First-principles data

ωB97X-D3(BJ) gives the gas-phase ligand exchange CuI + TiCl4 → CuCl + TiCl3I a length of the new copper–chlorine bond in the first reaction product of 2.08 Å, a Mayer bond index for the Cu-Cl bond formed in the first product of 0.94, a q_Hirshfeld(Cu) in product 1 of 0.42 e, a Ti-I distance (new bond, second product) of 2.50 Å, a Mayer bond order (MBO) of the newly formed Ti–I bond in the second product of 1.30 and a partial atomic charge of titanium in the second product (Hirshfeld method) of 0.36 e.